* cubic aluminium arsenide (F-43m), in biaxial tension in (111), equal strains in the plane, free along its normal: r²SCAN initial biaxial modulus 173 GPa